Crystal, Space group, System, Functional, Remark, Result
P, Cmce, "black-P-type (axes a < c < b), uniaxial tensile stress along [100]", rev-vdW-DF2, -, true tensile stress at 15% strain 13.0 GPa; true tensile stress at 17.5% strain 15.1 GPa; true tensile stress at 20% strain 16.6 GPa
MgO, Fm-3m, "tensile axis ∥ [100], all other σij = 0", GGA-PBEsol, past the first instability in r2SCAN, true tensile stress at 10% strain 14.0 GPa
SiO₂, P4₁2₁2, "low-cristobalite structure, pulled along [110], all other stress components zero", RPBE, past the first instability in r2SCAN, true tensile stress at 7.5% strain 4.97 GPa; true tensile stress at 10% strain 6.90 GPa; true tensile stress at 11.2% strain 7.78 GPa; true tensile stress at 12.5% strain 9.06 GPa; true tensile stress at 13.8% strain 10.3 GPa; true tensile stress at 15% strain 11.9 GPa
NaCl, Fm-3m, "tensile axis ∥ [110], all other σij = 0", r²SCAN, past the first instability in r2SCAN, true tensile stress at 28.7% strain 5.73 GPa; true tensile stress at 30% strain 5.75 GPa; true tensile stress at 32.5% strain 5.74 GPa; true tensile stress at 35% strain 5.70 GPa; true tensile stress at 37.5% strain 5.59 GPa
TiAl, P4/mmm, "CuAu-type (L1_0) structure, tension along [001] under constant 2 GPa triaxial (hydrostatic) tension, other stress components relaxed, stress and strain taken from the hydrostatic reference", r²SCAN, past the first instability in r2SCAN, true tensile stress at 5% strain 6.38 GPa; true tensile stress at 7.5% strain 9.33 GPa; true tensile stress at 10% strain 12.0 GPa; true tensile stress at 12.5% strain 14.5 GPa; true tensile stress at 15% strain 17.1 GPa; true tensile stress at 17.5% strain 19.7 GPa
NbSi₂, P6₂22, "C40 structure, uniaxial tension along [2-1-10], all other stress components relaxed", r²SCAN, -, true tensile stress at 15% strain 28.4 GPa; true tensile stress at 17.5% strain 29.0 GPa; true tensile stress at 20% strain 28.9 GPa; true tensile stress at 22.5% strain 27.9 GPa
TiN, Fm-3m, "ordered Nb-for-Ti substitution (1 per 8 Ti sites), neutral Ti7NbN8 cell of symmetry Fm-3m, in tension along [100], other stresses relaxed", r²SCAN, -, true tensile stress at 13.6% strain 33.9 GPa; true tensile stress at 15% strain 33.7 GPa; true tensile stress at 17.5% strain 32.7 GPa
Ti2N, P42/mnm, "anti-rutile-type structure, in tension along [100], other stresses relaxed", RPBE, -, true tensile stress at 30% strain 25.5 GPa; true tensile stress at 32.5% strain 25.5 GPa; true tensile stress at 35% strain 25.4 GPa; true tensile stress at 37.5% strain 25.1 GPa; true tensile stress at 40% strain 24.8 GPa
CrSi2, P6222, "C40 structure, in tension along [10-10], other stresses relaxed", RPBE, -, true tensile stress at 15% strain 22.8 GPa; true tensile stress at 16.2% strain 22.5 GPa; true tensile stress at 17.5% strain 21.8 GPa
VC, Fm-3m, "tensile axis ∥ [111], all other σij = 0", GGA-PBEsol, past the first instability in r2SCAN, true tensile stress at 25% strain 75.3 GPa; true tensile stress at 27.5% strain 78.2 GPa; true tensile stress at 30% strain 80.2 GPa; true tensile stress at 32.5% strain 81.6 GPa; true tensile stress at 35% strain 82.0 GPa; true tensile stress at 37.5% strain 80.8 GPa
Mo, Im-3m, "ordered substitutional alloy with V occupying 1/16 of the Mo sites, Mo₁₅V cell in Pm-3m, no net charge, uniaxial-stress tension in [100], other stress components zero", RPBE, -, true tensile stress at 1% strain 3.58 GPa; true tensile stress at 2.5% strain 8.48 GPa; true tensile stress at 5% strain 15.7 GPa; true tensile stress at 7.5% strain 21.7 GPa; true tensile stress at 10% strain 25.7 GPa; true tensile stress at 11.2% strain 26.8 GPa
AlAs, F-43m, "[111] tensile test under a steady hydrostatic tensile preload of 2 GPa, otherwise free to deform, stress and strain zeroed after preloading", GGA-PBEsol, -, true tensile stress at 15% strain 12.1 GPa; true tensile stress at 16.2% strain 12.2 GPa; true tensile stress at 17.5% strain 12.1 GPa; true tensile stress at 20% strain 11.2 GPa